| Crystal | Space group | Method | Result |
|---|---|---|---|
| VCrFeAl | F-43m | r²SCAN | avg. Bader vol. (V) 10.6 Å³; avg. Bader vol. (Cr) 13.9 Å³; avg. Bader vol. (Fe) 17.3 Å³; avg. Bader vol. (Al) 8.0 Å³ |
| CaAl2Se4 | I422 | r2SCAN+rVV10 | ab-plane hole mass 0.68 mₑ; hole effective mass along the c axis 1.8 mₑ |
| braunite Mn7SiO12 | - | r2SCAN+U shifted to the HSE06 gap | static refractive index n(0) 2.40; high-frequency dielectric constant ε_∞ 5.74; index of refraction at 589 nm 2.46; double refraction at long wavelengths 0.060; Δn at 589 nm 0.317; direct absorption onset at α = 1 μm⁻¹ 1.64 eV |
| C6H26As2Mn3N8S6 | P-1 | r2SCAN+rVV10 | magnetization M 0.10 μB per atom |